Calculated properties

At the GGA-PBEsol level, a thin (110)-oriented layer of IrAl (roughly 11 Å in thickness, outermost Al sites occupied by Ga) shows a work function of 5.07 eV.

According to PBE0@PBE, a thin (100)-oriented layer of ZrO₂ (zirconia) (film thickness ~8 Å) has a calculated band gap of 6.26 eV.